Simulation summary

When the transition state of the gas-phase silylation HfI4 + Si2H6 → Hf(SiH3)I3 + SiH3I (singlet path) is calculated with ωB97X-D3(BJ), the Hf–H Mayer bond order (longer extra bond linking the reactants) is 0.13 and the sum of Hirshfeld atomic charges Σq over the fragment from reactant 1 is 0.01 e.